Calculated properties

Q: What does r²SCAN+rVV10 give for the reaction O-TaCl3(OH)* + H2O → O-TaCl2(OH)2* + HCl (co-reactant's ligand exchange; following O-H* + TaCl5 → O-TaCl4* + HCl and then O-TaCl4* + H2O → O-TaCl3(OH)* + HCl; the grafted Ta is bonded to one O and one OH of the surface) on SiO2(101) (α-cristobalite, 4.9 single silanols/nm²) (1.63 nm² supercell) (remark: not checked against measurements; includes a rearrangement of the surface)?
A: The ΔE_ads of the pre-reaction complex (negative when bound) is -1.08 eV.

Task: estimate the HSE06-D3(BJ)//r²SCAN+rVV10 result for the etch step (*Ge)(*GeH)2GeI + I(g) → (*GeH)2GeI2 + *Ge• (I• breaking the Ge-Ge back bond) on Ge(110) with every top Ge atom bearing a single H (1.36 nm² surface cell) (remark: not checked against measurements; without the halogen atom's spin-orbit coupling).
Answer: ΔE_ads before reaction (negative if bound) -0.64 eV and ΔE from the separated reactants to the product -0.65 eV

Q: What does r²SCAN+rVV10 give for the reaction Si-H* + AlMe3 → Si-AlMe2* + CH4 (ligand exchange on a hydrogen-ended surface) on Si(110), with one H on each top Si atom (1.25 nm² cell) (remark: not checked against measurements)?
A: The ΔE_ads of the pre-reaction complex (negative when bound) is -0.46 eV, the reaction energy from separated reactants to separated products is -0.64 eV, the E(adsorbed products before desorption) − E(separated reactants) is -0.81 eV and the energy change on desorption of the product molecule (adsorbed → gas) is 0.16 eV.

Q: What does HSE06-D3(BJ)//r²SCAN+rVV10 with a CCSD(T) cluster correction give for the reaction N-Ti(NH2)2(NMe2)* + NH3 → N-Ti(NH2)3* + HNMe2 (co-reactant's ligand exchange; following N-H* + Ti(NMe2)4 → N-Ti(NMe2)3* + HNMe2 and then N-Ti(NMe2)3* + NH3 → N-Ti(NH2)(NMe2)2* + HNMe2 and then N-Ti(NH2)(NMe2)2* + NH3 → N-Ti(NH2)2(NMe2)* + HNMe2; the grafted Ti is bonded to one NH of the surface) on β-Si3N4(0001) with 6.0 NH2 and 6.0 NH per nm² (1.50 nm² cell) (remark: not checked against measurements)?
A: The ΔE_ads of the pre-reaction complex (negative when bound) is -0.54 eV, the reaction energy from separated reactants to separated products is 0.32 eV, the E(adsorbed products before desorption) − E(separated reactants) is 0.08 eV and the energy change on desorption of the product molecule (adsorbed → gas) is 0.24 eV.